DFT results

C₂H₁₂F₆N₆Ti (C2/m, No. 12) (at 2 gigapascals) was studied in PET-OMat-S+D3(BJ) (machine-learned potential), where its lowest optical phonon at the zone centre (negative if imaginary) equals 74.52 cm⁻¹. Within PET-MAD-S 1.6 (machine-learned potential), dhcp Al (+0.75% equibiaxial strain in (0001)) is found to have a lowest optical phonon at the zone centre (negative if imaginary) of 90.78 cm⁻¹. Within GGA-PBEsol, rock-salt RbF (uniaxially strained by +1% along [001]) is found to have a lowest optical phonon at the zone centre (negative if imaginary) of 136.1 cm⁻¹, a mean electronic relative permittivity of 2.137, a long-wavelength refractive index (mean over directions) of 1.462 and a birefringence (extraordinary less ordinary index) of -0.002. Measurements on unstrained RbF (Fm-3m) find an electronic permittivity of 1.9 (table mostly at 300 K) and a refractive index of 1.394 (at 750 nm). Within GGA-PBEsol, MnRu₂Co₃ (C2/m, No. 12) (remark: doubtful) is found to have a lowest optical phonon at the zone centre (negative if imaginary) of 131.4 cm⁻¹. Within MACE-MPA-0 (machine-learned potential), MoCoSi₄ (R3̄m, No. 166) is found to have a lowest optical phonon at the zone centre (negative if imaginary) of 81.90 cm⁻¹. Within r²SCAN+D3(BJ), C₆H₁₂N₂S₄ (P1̄, No. 2) (at 4 gigapascals) is found to have a lowest optical phonon at the zone centre (negative if imaginary) of 95.82 cm⁻¹. CGe₈Si₃ (P3m1, No. 156) was studied in MACE-MPA-0 (machine-learned potential), where its lowest optical phonon at the zone centre (negative if imaginary) equals 42.22 cm⁻¹. Within SevenNet-l3i5 (machine-learned potential), Mn₃CuAl₄ (Pmmm, No. 47) is found to have a lowest optical phonon at the zone centre (negative if imaginary) of 41.81 cm⁻¹. Within PET-OMat-S (machine-learned potential), Ti₄Pd₄AgAu₃ (Imm2, No. 44) is found to have a lowest optical phonon at the zone centre (negative if imaginary) of 27.93 cm⁻¹. Mg3Co4Ga (P4/mmm) was studied in r²SCAN (remark: doubtful: it relaxed to a cell whose proportions differ from the given one's by over 8%), where its lowest optical phonon at the zone centre (negative if imaginary) equals 94.90 cm⁻¹. Within GGA-PBEsol, Co₂NiPd (P2₁/m, No. 11) is found to have a lowest optical phonon at the zone centre (negative if imaginary) of 81.54 cm⁻¹. Ti₅MoRu₄ (P4/mmm, No. 123) was studied in HSE, where its lowest optical phonon at the zone centre (negative if imaginary) equals 67.68 cm⁻¹. Within SevenNet-0 (machine-learned potential), LaScNb₂Si₂ (Ima2, No. 46) (remark: doubtful: it relaxed to a cell whose proportions differ from the given one's by over 8%) is found to have a lowest optical phonon at the zone centre (negative if imaginary) of 57.99 cm⁻¹. Within PET-MAD-S 1.6+D3(BJ) (machine-learned potential), CsNa₂AsSe₄ (I4̄2m, No. 121) is found to have a lowest optical phonon at the zone centre (negative if imaginary) of 30.45 cm⁻¹. Within MACE-MPA-0+D3(BJ) (machine-learned potential), C₅₂H₆₂Si₂ (P1̄, No. 2) is found to have a lowest optical phonon at the zone centre (negative if imaginary) of 24.31 cm⁻¹. Zr2IrGa3 (R-3m) was studied in PET-OMat-S (machine-learned potential), where its lowest optical phonon at the zone centre (negative if imaginary) equals 44.45 cm⁻¹.